Computed values

orthorhombic La2PtNi3As4 (C222), silver-on-nickel substitution (5-fold site), substitution level 1/9
functional: r²SCAN+rVV10
D(E) averaged from about 0.4 eV below to about 0.4 eV above E_F: 0.433 states/eV per atom

tetragonal TaRhCu2 (I-4m2), neutral rhodium antisite on the copper site (site 1 of 2), supercell of 36 atoms
functional: GGA-PBEsol
D(E) averaged from about 0.4 eV below to about 0.4 eV above E_F: 0.521 states/eV per atom